the gas-phase ion-pair formation e⁻ + Ta(NH2)2 → Ta(NH2)⁺ + NH2⁻ + e⁻ | CCSD(T)//ωB97X-D3(BJ) (remark: not checked against measurements; a ground state's spin is unsure) | 0 K thermochemical threshold energy: 10.65 eV
the gas-phase ion-pair formation e⁻ + C2F3Br → CFBr⁺ + CF2⁻ + e⁻, parent molecule: bromotrifluoroethylene | r2SCAN-D4//ωB97X-D3(BJ) (remark: not checked against measurements) | 0 K thermochemical threshold energy: 12.90 eV
gas-phase dissociative electron attachment e⁻ + GeMe3(vinyl) → GeMe3 + C2H3⁻ | CCSD(T)//ωB97X-D3(BJ) (remark: not checked against measurements) | 0 K thermochemical threshold energy: 3.18 eV
capture of a free electron by vapor-phase Sn(SiH$_{3}$)$_{2}$ with dissociation to Sn(SiH$_{3}$)⁻ + SiH$_{3}$ | ωB97M-V//ωB97X-D3(BJ) (remark: not checked against measurements) | 0 K thermochemical threshold energy: 0.73 eV
the gas-phase dissociative ionization e⁻ + SiCl2(AsH3) → SiCl(AsH3) + Cl⁺ + 2 e⁻ | PBE0-D3(BJ)//ωB97X-D3(BJ) (remark: not checked against measurements) | 0 K thermochemical threshold energy: 17.11 eV
EI fragmentation Ru(CO)$_{2}$(N$_{2}$) + e⁻ → [N$_{2}$]⁺ + Ru(CO)$_{2}$ + 2e⁻ (gas phase) | B2GP-PLYP-D3(BJ)//ωB97X-D3(BJ) (remark: not checked against measurements) | 0 K thermochemical threshold energy: 16.49 eV
the gas-phase ion-pair formation e⁻ + TiCl2(NMe2) → TiCl(NMe2)⁺ + Cl⁻ + e⁻ | ωB97M-V//ωB97X-D3(BJ) (remark: not checked against measurements) | 0 K thermochemical threshold energy: 7.97 eV
the gas-phase dissociative electron attachment e⁻ + La(NH2) → La⁻ + NH2 | B2GP-PLYP-D3(BJ)//ωB97X-D3(BJ) (remark: not checked against measurements; an atom's spin-orbit lowering may be too small) | 0 K thermochemical threshold energy: 3.80 eV